Calculated properties

With r²SCAN, we obtain for LaCuOTe (P4/nmm) an electronic permittivity by r2SCAN of 8.01.